Relaxed structures from a DFT study of CHF3 adsorbed on GaN(0001), with NH2 on three in four of the top Ga atoms and NH3 on the rest

They can include metastable forms and reference structures, such as a clean host or a free molecule. Learned potentials proposed many of the starting structures, and made any amorphous part.

A slab (CF3Ga48H37N60), relaxed in r2SCAN+rVV10 with the first 57 atoms held:
149
Lattice="11.0056 0 0 -5.5028 9.5311 0 0 0 29" pbc="T T F"
H 1.828 0.011 5
H -0.904 1.588 5
H 1.828 3.165 5
H 7.331 3.188 5
H 4.598 4.766 5
H 7.33 6.342 5
H 1.827 6.365 5
H -0.904 7.942 5
H 1.828 9.52 5
N 7.339 0.003 6.02
N 4.586 1.588 5.954
N 10.085 1.588 6.02
N 1.836 3.18 6.02
N 7.339 3.174 6.02
N -0.917 4.766 5.954
N 4.582 4.766 6.02
N -3.667 6.357 6.02
N 1.836 6.351 6.02
N -0.921 7.942 6.02
N 4.586 7.943 5.954
N -3.667 9.528 6.02
Ga 3.708 0.068 6.603
Ga 0.917 1.588 6.64
Ga 6.341 1.589 6.604
Ga 3.708 3.109 6.603
Ga -1.795 3.245 6.604
Ga 0.839 4.766 6.603
Ga 6.42 4.766 6.64
Ga -1.795 6.286 6.603
Ga 3.708 6.422 6.603
Ga 0.917 7.943 6.64
Ga 6.342 7.943 6.603
Ga 3.708 9.463 6.604
N 3.668 0 8.56
N 9.171 0 8.56
N 0.917 1.589 8.56
N 6.42 1.589 8.56
N -1.834 3.177 8.56
N 3.668 3.177 8.56
N 0.917 4.766 8.56
N 6.42 4.766 8.56
N -1.834 6.354 8.56
N 3.668 6.354 8.56
N -4.586 7.943 8.56
N 0.917 7.943 8.56
Ga 1.834 0 9.198
Ga 7.337 0 9.198
Ga -0.917 1.589 9.198
Ga 4.586 1.589 9.198
Ga 1.834 3.177 9.198
Ga 7.337 3.177 9.198
Ga -0.917 4.766 9.198
Ga 4.586 4.766 9.198
Ga -3.668 6.354 9.198
Ga 1.834 6.354 9.198
Ga -0.917 7.943 9.198
Ga 4.586 7.943 9.198
N 1.836 0.003 11.144
N -0.912 1.586 11.137
N 4.587 1.587 11.146
N 1.831 3.172 11.136
N 7.337 3.183 11.137
N -0.919 4.767 11.146
N 4.592 4.765 11.137
N 1.832 6.361 11.137
N 7.334 6.354 11.144
N -0.915 7.94 11.145
N 4.587 7.944 11.146
N 1.829 9.528 11.138
Ga 9.164 0.004 11.781
Ga 0.917 1.588 11.801
Ga 6.427 1.593 11.783
Ga 3.666 3.181 11.777
Ga 9.171 3.169 11.78
Ga 0.923 4.767 11.776
Ga 6.421 4.766 11.804
Ga 3.666 6.348 11.777
Ga -1.84 6.357 11.792
Ga -4.582 7.946 11.79
Ga 0.916 7.944 11.805
Ga -1.832 9.526 11.792
N 9.157 0.004 13.722
N 0.917 1.587 13.739
N 6.432 1.6 13.724
N 3.663 3.184 13.716
N 9.175 3.162 13.721
N 0.926 4.768 13.714
N 6.422 4.767 13.743
N 3.665 6.344 13.715
N -1.845 6.351 13.746
N 0.915 7.944 13.744
N -4.585 7.953 13.743
N -1.825 9.524 13.746
Ga 4.592 1.601 14.291
Ga -0.909 4.754 14.282
Ga 4.571 7.941 14.287
Ga 1.843 0.013 14.399
Ga 7.325 0.002 14.399
Ga 10.092 1.575 14.394
Ga 1.831 3.182 14.387
Ga 7.347 3.189 14.399
Ga 4.586 4.763 14.394
Ga 1.838 6.356 14.394
Ga 7.32 6.356 14.406
Ga -0.91 7.928 14.409
N 7.19 0.074 16.312
N 1.965 0.164 16.299
N 10.115 1.422 16.309
N 4.672 1.692 16.281
N 1.752 3.164 16.307
N 7.489 3.284 16.312
N -0.856 4.667 16.276
N 4.622 4.665 16.305
N 1.904 6.424 16.306
N 7.119 6.409 16.307
N -0.85 7.73 16.311
N 4.463 7.935 16.279
H 1.894 2.169 16.52
H 4.718 2.696 16.544
H -0.017 4.123 16.543
H 3.571 7.472 16.54
H 5.521 1.182 16.58
H -0.046 1.878 16.644
H -1.726 4.2 16.584
H 5.413 5.248 16.589
H -0.782 5.619 16.644
H 1.004 6.816 16.595
H 4.489 8.917 16.598
H 8.051 0.448 16.703
H 3.834 1.281 16.692
H 9.368 1.987 16.706
H 7.392 2.354 16.711
H 2.582 3.607 16.691
H 6.683 3.78 16.683
H 3.823 5.15 16.705
H 1.889 5.487 16.699
H -3.661 7.312 16.705
H 5.25 7.397 16.652
H -1.749 7.492 16.712
H 1.655 8.659 16.683
H -2.846 9.081 16.711
H 1.099 0.046 16.813
H 7.616 5.699 16.833
H -0.472 8.513 16.832
H 1.249 2.18 18.651
F 3.075 1.479 19.086
F 1.27 0.302 19.37
C 1.764 1.55 19.379
F 1.642 2.038 20.616

A slab (CF3Ga48H37N60), relaxed in r2SCAN+rVV10 with the first 57 atoms held:
149
Lattice="11.0056 0 0 -5.5028 9.5311 0 0 0 29" pbc="T T F"
H 1.828 0.011 5
H -0.904 1.588 5
H 1.828 3.165 5
H 7.331 3.188 5
H 4.598 4.766 5
H 7.33 6.342 5
H 1.827 6.365 5
H -0.904 7.942 5
H 1.828 9.52 5
N 7.339 0.003 6.02
N 4.586 1.588 5.954
N 10.085 1.588 6.02
N 1.836 3.18 6.02
N 7.339 3.174 6.02
N -0.917 4.766 5.954
N 4.582 4.766 6.02
N -3.667 6.357 6.02
N 1.836 6.351 6.02
N -0.921 7.942 6.02
N 4.586 7.943 5.954
N -3.667 9.528 6.02
Ga 3.708 0.068 6.603
Ga 0.917 1.588 6.64
Ga 6.341 1.589 6.604
Ga 3.708 3.109 6.603
Ga -1.795 3.245 6.604
Ga 0.839 4.766 6.603
Ga 6.42 4.766 6.64
Ga -1.795 6.286 6.603
Ga 3.708 6.422 6.603
Ga 0.917 7.943 6.64
Ga 6.342 7.943 6.603
Ga 3.708 9.463 6.604
N 3.668 0 8.56
N 9.171 0 8.56
N 0.917 1.589 8.56
N 6.42 1.589 8.56
N -1.834 3.177 8.56
N 3.668 3.177 8.56
N 0.917 4.766 8.56
N 6.42 4.766 8.56
N -1.834 6.354 8.56
N 3.668 6.354 8.56
N -4.586 7.943 8.56
N 0.917 7.943 8.56
Ga 1.834 0 9.198
Ga 7.337 0 9.198
Ga -0.917 1.589 9.198
Ga 4.586 1.589 9.198
Ga 1.834 3.177 9.198
Ga 7.337 3.177 9.198
Ga -0.917 4.766 9.198
Ga 4.586 4.766 9.198
Ga -3.668 6.354 9.198
Ga 1.834 6.354 9.198
Ga -0.917 7.943 9.198
Ga 4.586 7.943 9.198
N 1.835 0.003 11.144
N -0.912 1.586 11.137
N 4.586 1.587 11.146
N 1.83 3.172 11.137
N 7.337 3.183 11.138
N -0.919 4.766 11.146
N 4.592 4.765 11.137
N 1.832 6.359 11.136
N 7.334 6.354 11.144
N -0.916 7.94 11.144
N 4.588 7.944 11.146
N 1.829 9.529 11.137
Ga 9.165 0.005 11.78
Ga 0.917 1.587 11.804
Ga 6.426 1.593 11.781
Ga 3.664 3.182 11.777
Ga 9.171 3.169 11.783
Ga 0.922 4.766 11.778
Ga 6.421 4.766 11.805
Ga 3.667 6.348 11.776
Ga -1.84 6.355 11.792
Ga -4.581 7.946 11.792
Ga 0.917 7.944 11.801
Ga -1.833 9.527 11.79
N 9.156 0.005 13.721
N 0.917 1.586 13.744
N 6.43 1.6 13.722
N 3.662 3.186 13.715
N 9.175 3.161 13.724
N 0.926 4.767 13.716
N 6.422 4.767 13.744
N -1.845 6.35 13.746
N 3.666 6.345 13.715
N 0.916 7.944 13.739
N -4.583 7.954 13.746
N -1.826 9.526 13.743
Ga 4.591 1.603 14.288
Ga -0.909 4.754 14.29
Ga 4.572 7.942 14.283
Ga 1.845 0.014 14.407
Ga 7.323 0.004 14.394
Ga 10.093 1.575 14.399
Ga 1.831 3.179 14.394
Ga 7.345 3.187 14.399
Ga 4.585 4.762 14.394
Ga 1.839 6.355 14.387
Ga 7.32 6.356 14.409
Ga -0.911 7.929 14.398
N 7.179 0.06 16.309
N 1.99 0.162 16.308
N 10.104 1.404 16.312
N 4.641 1.698 16.279
N 1.728 3.197 16.306
N 7.474 3.268 16.312
N -0.87 4.64 16.281
N 4.612 4.671 16.306
N 1.863 6.433 16.307
N 7.12 6.402 16.31
N -0.838 7.749 16.299
N 4.469 7.941 16.276
H 4.686 2.703 16.541
H -0.024 4.098 16.543
H 0.93 6.808 16.519
H 3.579 7.486 16.544
H 5.478 1.185 16.599
H 1.838 2.22 16.59
H -1.737 4.159 16.58
H 5.401 5.254 16.595
H 5.257 7.401 16.645
H 1.652 8.632 16.645
H 4.499 8.928 16.584
H 8.041 0.427 16.706
H 3.781 1.287 16.653
H -0.07 1.855 16.684
H 9.347 1.954 16.71
H 7.368 2.335 16.703
H 2.547 3.647 16.706
H 6.672 3.769 16.683
H 3.808 5.151 16.7
H 1.832 5.492 16.691
H -0.808 5.571 16.692
H -3.642 7.299 16.712
H -1.717 7.461 16.712
H -2.845 9.045 16.708
H 1.126 0.089 16.833
H 7.61 5.683 16.831
H -0.509 8.563 16.806
H 1.145 7.358 18.655
F -0.411 6.181 19.116
C 0.338 7.265 19.384
F -0.465 8.34 19.354
F 0.819 7.139 20.624

A slab (CF3Ga48H37N60), relaxed in r2SCAN+rVV10 with the first 57 atoms held:
149
Lattice="11.0056 0 0 -5.5028 9.5311 0 0 0 29" pbc="T T F"
H 1.828 0.011 5
H -0.904 1.588 5
H 1.828 3.165 5
H 7.331 3.188 5
H 4.598 4.766 5
H 7.33 6.342 5
H 1.827 6.365 5
H -0.904 7.942 5
H 1.828 9.52 5
N 7.339 0.003 6.02
N 4.586 1.588 5.954
N 10.085 1.588 6.02
N 1.836 3.18 6.02
N 7.339 3.174 6.02
N -0.917 4.766 5.954
N 4.582 4.766 6.02
N -3.667 6.357 6.02
N 1.836 6.351 6.02
N -0.921 7.942 6.02
N 4.586 7.943 5.954
N -3.667 9.528 6.02
Ga 3.708 0.068 6.603
Ga 0.917 1.588 6.64
Ga 6.341 1.589 6.604
Ga 3.708 3.109 6.603
Ga -1.795 3.245 6.604
Ga 0.839 4.766 6.603
Ga 6.42 4.766 6.64
Ga -1.795 6.286 6.603
Ga 3.708 6.422 6.603
Ga 0.917 7.943 6.64
Ga 6.342 7.943 6.603
Ga 3.708 9.463 6.604
N 3.668 0 8.56
N 9.171 0 8.56
N 0.917 1.589 8.56
N 6.42 1.589 8.56
N -1.834 3.177 8.56
N 3.668 3.177 8.56
N 0.917 4.766 8.56
N 6.42 4.766 8.56
N -1.834 6.354 8.56
N 3.668 6.354 8.56
N -4.586 7.943 8.56
N 0.917 7.943 8.56
Ga 1.834 0 9.198
Ga 7.337 0 9.198
Ga -0.917 1.589 9.198
Ga 4.586 1.589 9.198
Ga 1.834 3.177 9.198
Ga 7.337 3.177 9.198
Ga -0.917 4.766 9.198
Ga 4.586 4.766 9.198
Ga -3.668 6.354 9.198
Ga 1.834 6.354 9.198
Ga -0.917 7.943 9.198
Ga 4.586 7.943 9.198
N 1.836 0.004 11.144
N -0.911 1.586 11.137
N 4.586 1.587 11.146
N 1.831 3.172 11.137
N 7.337 3.183 11.138
N -0.919 4.766 11.146
N 4.592 4.765 11.136
N 1.831 6.36 11.137
N 7.335 6.353 11.144
N -0.915 7.94 11.145
N 4.588 7.944 11.146
N 1.829 9.528 11.137
Ga 9.164 0.005 11.78
Ga 0.917 1.588 11.804
Ga 6.427 1.593 11.782
Ga 3.665 3.182 11.777
Ga 9.171 3.169 11.782
Ga 0.923 4.766 11.778
Ga 6.421 4.766 11.805
Ga 3.666 6.348 11.776
Ga -1.839 6.356 11.792
Ga -4.58 7.946 11.79
Ga 0.916 7.944 11.803
Ga -1.833 9.526 11.792
N 9.156 0.006 13.72
N 0.918 1.587 13.743
N 6.432 1.599 13.723
N 3.663 3.186 13.715
N 9.174 3.161 13.723
N 0.927 4.767 13.716
N 6.422 4.767 13.744
N -1.844 6.35 13.746
N 3.665 6.346 13.715
N 0.916 7.944 13.743
N -4.58 7.954 13.742
N -1.824 9.524 13.746
Ga 4.592 1.603 14.287
Ga -0.909 4.753 14.287
Ga 4.575 7.944 14.276
Ga 1.845 0.015 14.407
Ga 7.325 0.004 14.398
Ga 10.094 1.576 14.4
Ga 1.833 3.179 14.394
Ga 7.345 3.187 14.399
Ga 4.586 4.763 14.395
Ga 1.839 6.357 14.389
Ga 7.321 6.356 14.407
Ga -0.909 7.927 14.405
N 7.172 0.06 16.312
N 1.984 0.162 16.308
N 10.105 1.404 16.31
N 4.641 1.697 16.278
N 1.737 3.2 16.307
N 7.476 3.273 16.312
N -0.868 4.647 16.279
N 4.613 4.666 16.306
N 1.875 6.409 16.312
N 7.115 6.4 16.307
N -0.855 7.724 16.309
N 4.463 7.941 16.261
H 4.688 2.702 16.54
H -0.022 4.106 16.544
H 3.569 7.482 16.509
H 5.479 1.182 16.594
H 1.83 2.221 16.59
H -1.736 4.17 16.58
H 5.401 5.248 16.6
H 0.959 6.798 16.561
H 5.238 7.397 16.648
H 4.486 8.924 16.583
H 8.027 0.416 16.729
H 3.78 1.286 16.65
H -0.072 1.854 16.688
H 9.343 1.941 16.715
H 7.377 2.341 16.706
H 2.57 3.631 16.698
H 6.669 3.768 16.681
H 3.81 5.145 16.704
H 1.825 5.454 16.662
H -0.805 5.591 16.664
H -3.677 7.299 16.721
H -1.755 7.46 16.691
H 1.616 8.64 16.664
H -2.857 9.041 16.709
H 1.116 0.089 16.828
H 7.6 5.683 16.835
H -0.513 8.523 16.832
H 2.484 7.027 18.619
F 4.392 6.748 19.166
F 3.445 8.704 19.16
C 3.223 7.39 19.337
F 2.824 7.201 20.599

A slab (CF3Ga48H37N60), relaxed in r2SCAN+rVV10 with the first 57 atoms held:
149
Lattice="11.0056 0 0 -5.5028 9.5311 0 0 0 29" pbc="T T F"
H 1.828 0.011 5
H -0.904 1.588 5
H 1.828 3.165 5
H 7.331 3.188 5
H 4.598 4.766 5
H 7.33 6.342 5
H 1.827 6.365 5
H -0.904 7.942 5
H 1.828 9.52 5
N 7.339 0.003 6.02
N 4.586 1.588 5.954
N 10.085 1.588 6.02
N 1.836 3.18 6.02
N 7.339 3.174 6.02
N -0.917 4.766 5.954
N 4.582 4.766 6.02
N -3.667 6.357 6.02
N 1.836 6.351 6.02
N -0.921 7.942 6.02
N 4.586 7.943 5.954
N -3.667 9.528 6.02
Ga 3.708 0.068 6.603
Ga 0.917 1.588 6.64
Ga 6.341 1.589 6.604
Ga 3.708 3.109 6.603
Ga -1.795 3.245 6.604
Ga 0.839 4.766 6.603
Ga 6.42 4.766 6.64
Ga -1.795 6.286 6.603
Ga 3.708 6.422 6.603
Ga 0.917 7.943 6.64
Ga 6.342 7.943 6.603
Ga 3.708 9.463 6.604
N 3.668 0 8.56
N 9.171 0 8.56
N 0.917 1.589 8.56
N 6.42 1.589 8.56
N -1.834 3.177 8.56
N 3.668 3.177 8.56
N 0.917 4.766 8.56
N 6.42 4.766 8.56
N -1.834 6.354 8.56
N 3.668 6.354 8.56
N -4.586 7.943 8.56
N 0.917 7.943 8.56
Ga 1.834 0 9.198
Ga 7.337 0 9.198
Ga -0.917 1.589 9.198
Ga 4.586 1.589 9.198
Ga 1.834 3.177 9.198
Ga 7.337 3.177 9.198
Ga -0.917 4.766 9.198
Ga 4.586 4.766 9.198
Ga -3.668 6.354 9.198
Ga 1.834 6.354 9.198
Ga -0.917 7.943 9.198
Ga 4.586 7.943 9.198
N 1.836 0.003 11.144
N -0.912 1.586 11.137
N 4.586 1.587 11.146
N 1.83 3.172 11.136
N 7.337 3.183 11.137
N -0.919 4.767 11.146
N 4.592 4.765 11.136
N 1.832 6.36 11.137
N 7.334 6.354 11.145
N -0.915 7.94 11.144
N 4.588 7.944 11.146
N 1.829 9.528 11.137
Ga 9.164 0.005 11.782
Ga 0.917 1.588 11.803
Ga 6.428 1.593 11.78
Ga 3.665 3.182 11.776
Ga 9.172 3.169 11.781
Ga 0.923 4.767 11.777
Ga 6.421 4.766 11.803
Ga 3.667 6.349 11.777
Ga -1.839 6.356 11.792
Ga -4.581 7.947 11.792
Ga 0.917 7.944 11.804
Ga -1.833 9.525 11.791
N 9.156 0.006 13.723
N 0.918 1.587 13.743
N 6.433 1.599 13.72
N 3.664 3.185 13.715
N 9.176 3.162 13.72
N 0.927 4.767 13.714
N 6.422 4.767 13.743
N -1.844 6.35 13.746
N 3.665 6.346 13.716
N 0.915 7.944 13.743
N -4.584 7.954 13.746
N -1.825 9.523 13.744
Ga 4.593 1.6 14.281
Ga -0.908 4.753 14.287
Ga 4.571 7.943 14.286
Ga 1.845 0.015 14.406
Ga 7.323 0.003 14.399
Ga 10.094 1.577 14.398
Ga 1.832 3.179 14.392
Ga 7.347 3.186 14.395
Ga 4.586 4.762 14.39
Ga 1.836 6.355 14.393
Ga 7.321 6.355 14.407
Ga -0.91 7.927 14.406
N 7.17 0.077 16.31
N 1.986 0.17 16.308
N 10.106 1.421 16.311
N 4.641 1.693 16.271
N 1.745 3.207 16.306
N 7.484 3.285 16.303
N -0.856 4.663 16.278
N 4.593 4.705 16.313
N 1.899 6.424 16.307
N 7.113 6.409 16.307
N -0.854 7.731 16.308
N 4.46 7.957 16.278
H 4.686 2.692 16.536
H -0.01 4.124 16.544
H 3.568 7.497 16.543
H 5.482 1.18 16.59
H 3.781 1.28 16.641
H 1.851 2.231 16.593
H -1.723 4.192 16.589
H 3.799 5.249 16.645
H 5.398 5.283 16.576
H 1.006 6.836 16.587
H 4.484 8.947 16.581
H 8.016 0.468 16.714
H -0.068 1.873 16.68
H 9.348 1.973 16.704
H 7.351 2.37 16.724
H 2.579 3.653 16.68
H 6.711 3.828 16.673
H 1.848 5.485 16.692
H -0.786 5.613 16.652
H -3.677 7.317 16.701
H 5.246 7.425 16.658
H -1.749 7.475 16.706
H 1.643 8.664 16.686
H -2.857 9.047 16.712
H 1.118 0.105 16.828
H 7.61 5.709 16.847
H -0.488 8.518 16.831
H 4.656 4.107 18.764
F 5.911 2.574 19.068
F 6.532 4.652 19.204
C 5.5 3.813 19.39
F 5.184 3.822 20.689
